Calculated properties

compound, system, functional, remark, ΔH_298 with respect to the isolated reactants [kJ/mol]
"reactant-side complex (gas-phase ligand exchange, NbI5 + SiH3N(CH3)2 → Nb(N(CH3)2)I4 + SiH3I)", singlet, ωB97M-V//ωB97X-D3(BJ), not checked against measurements, -47.7
reactant complex of the gas-phase ligand exchange Ir(MeCp)(chd) + Al(CH3)3 → Ir(CH3)(chd) + Al(MeCp)(CH3)2, "singlet; chd: 1,3-cyclohexadiene", PBE0-D3(BJ)//ωB97X-D3(BJ), not checked against measurements, -26.7
product complex of the gas-phase ligand exchange Ir(acac)(CO)2 + SiH2I2 → IrI(CO)2 + SiH2IOC(CH3)(CHC(CH3)(O)), singlet; acac: acetylacetonate, ωB97M-V//ωB97X-D3(BJ), not checked against measurements, -94.3
ligand-exchange intermediate for TaI5(g) + AlH3(g) → TaHI4(g) + AlH2I(g), "singlet, with both the old and the new bonds", r2SCAN-D4//ωB97X-D3(BJ), not checked against measurements, -129.5
prereactive complex for Mo(CO)5(g) + Si(OH)2(OSiH3)2(g) → MoH(OSi(OH)(OSiH3)2)(CO)5(g), singlet; second reactant: a molecular model of a geminal silanol; surface modeled: silica, PW6B95-D3(BJ)//ωB97X-D3(BJ), not checked against measurements, -96.4
intermediate of the gas-phase reaction HfCpCl3 + SiH3OSiOSiH3 → Hf(SiCl(OSiH3)2)CpCl2, "singlet, with both the old and the new bonds; second reactant: a molecular model of a twofold Si, which is a silylene; surface modeled: silica", r2SCAN-D4//ωB97X-D3(BJ), not checked against measurements, -68.7
reactant complex of the gas-phase oxygen transfer Ir(acac)(CO) + N2O → IrO(acac)(CO) + N2, singlet; acac: acetylacetonate, r2SCAN-D4//ωB97X-D3(BJ), not checked against measurements; strong spin-orbit coupling is left out, -116.2
product complex of the gas-phase protolysis IrCp(CO)2 + N2H4 → Ir(NH2NH)(CO)2 + CpH, singlet, ωB97M-V//ωB97X-D3(BJ), not checked against measurements, 74.8